According to rev-vdW-DF2, MoF3 in R-3c, no. 167 (remark: not checked against measurements; has imaginary modes; open d shells are described poorly without a U) has an E_f of -2.28 eV per atom.